Calculated properties

Within TASK, H_i in the interfacial region of GeO2 on Ge(111) (distance to interface 1 = 5.8 Å, in a-GeO2, CN(O) = 1 at q = +1, CN(O) = 1 at q = -1) (remark: one site in one model; includes a wider rearrangement of the stack; the H stays a proton, with its electrons on the stack's own atoms; its depth differs with its charge; the same calculation in HSE06 missed its lab check) is found to have a +1/-1 CTL with respect to the VBM of Ge of 0.43 eV.